{"formula": "CsVN2", "sg": "Fd-3m", "case": "temperature: 300", "xc": "DFT-r2SCAN", "lattice thermal conductivity along the c axis at 300 K (BTE, r2SCAN) [W m⁻¹ K⁻¹]": 8.47}
{"formula": "Cs5GeSb2As", "sg": "No. 62", "xc": "DFT-HSE06", "theoretical minimum direct band gap [eV]": 1.06, "calculated density [g/cm^3]": 4.24, "decomposition energy (negative if stable) [meV per atom]": 9}
{"formula": "YSbSe3", "sg": "No. 62", "case": "(100) surface", "xc": "DFT-r2SCAN", "IP [eV]": 5.81}
{"formula": "Ca2TlIn", "sg": "Fm-3m", "case": "(110) surface", "xc": "DFT-r2SCAN", "surface formation energy [J/m2]": 0.67}
{"formula": "Al2ZnGeSb4", "sg": "No. 82", "xc": "r2SCAN+rVV10", "calculated density [g/cm^3]": 4.92, "decomposition energy (negative if stable) [meV per atom]": 22, "cohesive energy (E_coh) [eV atom⁻¹]": 3.17}
{"formula": "GaZnCuAgSe4", "sg": "No. 82", "xc": "r2SCAN+rVV10", "lowest plasma energy E_p over electric-field directions [eV]": 2.20, "ratio of the second-largest to the largest principal plasma energy": 1, "total solar absorptance of a smooth, flat surface [%]": 72, "daylight transmittance at a film thickness of 10 nm [%]": 84, "localized surface plasmon resonance quality factor −ε_1/ε_2 at 1064 nm": 0.41, "reflectance (1064 nm) [%]": 42}
{"formula": "ordered BeGe0.5Si0.5N2", "sg": "No. 7", "case": "(010) surface", "xc": "DFT-r2SCAN", "surface formation energy [J/m2]": 2.28}
{"formula": "YAlO3", "sg": "P63cm", "xc": "DFT-HSE06", "theoretical energy gap [eV]": 5.69}
{"formula": "VNbO5", "sg": "No. 85", "case": "temperature: 300", "xc": "Boltzmann equation in PET-MAD, on a structure that the potential relaxed and DFT didn't", "mean phonon thermal conductivity κ_ph at 300 K from the Peierls-Boltzmann equation with a learned interatomic potential [W m⁻¹ K⁻¹]": 5.05, "lattice contribution to the thermal conductivity at 300 K, maximum over all directions (Boltzmann transport, machine-learnt potential) [W m⁻¹ K⁻¹]": 5.94, "phonon thermal conductivity κ_ph in the direction where it is lowest, from the Boltzmann equation with an ML potential at 300 K [W m⁻¹ K⁻¹]": 3.27, "anisotropy factor κ_lat(max)/κ_lat(min) at T = 300 K from the BTE with MLIP force constants": 1.82, "isotopically pure mean κ_L at 300 K (MLIP, BTE) [W m⁻¹ K⁻¹]": 5.05, "mode-averaged relative phonon linewidth ⟨Γ/ω⟩ (MLFF + BTE, 300 K) [%]": 2.51}
{"formula": "SnGa2ZnP4", "sg": "No. 121", "xc": "r2SCAN+rVV10", "lattice thermal conductivity along the most conductive direction at 300 K (BTE, r2SCAN) [W m⁻¹ K⁻¹]": 53.31}
{"formula": "Ta5Nb4Ni28", "sg": "C2/m", "xc": "DFT-r2SCAN", "volume per atom [Å3/atom]": 12.0}
{"formula": "Fe2CoS3", "sg": "No. 59", "xc": "DFT-r2SCAN", "largest site-resolved magnetic moment [μB]": 3.00, "μ_0M_s [T]": 0.00, "energy by which FM order is favored over the best competing order [meV per magnetic atom]": -282}
{"formula": "Tl3AsSe3", "sg": "R3m", "xc": "r2SCAN+rVV10", "net spin moment [μ_B/atom]": 0.00}
{"formula": "OsRe3O", "sg": "No. 164", "xc": "DFT-r2SCAN", "volume per atom [Å3/atom]": 13.7}
{"formula": "Nb3B2C2", "sg": "No. 166", "case": "spin-orbit: if heavy", "xc": "anisotropic Eliashberg theory in r2SCAN", "anisotropic Migdal–Eliashberg critical temperature T_c (r²SCAN, SOC-corrected where applicable) [K]": 4.4}
{"formula": "AlDySrO4", "sg": "No. 107", "xc": "DFT-r2SCAN", "E_form [eV atom⁻¹]": -3.47}